| crystal | symmetry | theory | result |
|---|---|---|---|
| ScFe2F9 | P-3m1, no. 164 | r2SCAN+U | mean Bader basin volume (Fe) 7.2 Å³; mean Bader basin volume (Sc) 8.1 Å³; mean Bader basin volume (F) 15.7 Å³ |
| C15H13MnN2O4 | P-1, no. 2 | r2SCAN+rVV10 | mean Bader basin volume (N) 11.9 Å³; mean Bader basin volume (H) 6.2 Å³; mean Bader basin volume (Mn) 8.0 Å³; mean Bader basin volume (C) 10.1 Å³; mean Bader basin volume (O) 17.7 Å³ |
| Ag2Eu3 | P4/mbm, no. 127 | r2SCAN | mean Bader basin volume (Eu) 27.5 Å³; mean Bader basin volume (Ag) 35.6 Å³ |
| Pd2CuF6 | C2/c, no. 15 | r2SCAN+U+rVV10 | mean Bader basin volume (Cu) 9.7 Å³; mean Bader basin volume (Pd) 16.0 Å³; mean Bader basin volume (F) 13.0 Å³ |
| C16H16N2OS | P-1, no. 2 | r2SCAN+rVV10 | mean Bader basin volume (C) 10.2 Å³; mean Bader basin volume (H) 6.2 Å³; mean Bader basin volume (O) 16.5 Å³; mean Bader basin volume (N) 13.0 Å³; mean Bader basin volume (S) 30.4 Å³ |
| RuCu3F8 | P2_1, no. 4 | r2SCAN+U | mean Bader basin volume (Cu) 10.7 Å³; mean Bader basin volume (Ru) 12.1 Å³; mean Bader basin volume (F) 13.1 Å³ |
| Sr2Ni5Cu5 | Pmmm | r2SCAN | mean Bader basin volume (Sr) 16.7 Å³; mean Bader basin volume (Ni) 14.0 Å³; mean Bader basin volume (Cu) 14.7 Å³ |
| PdZrMg | P-62m, no. 189 | r2SCAN | mean Bader basin volume (Mg) 6.2 Å³; mean Bader basin volume (Zr) 17.5 Å³; mean Bader basin volume (Pd) 33.3 Å³ |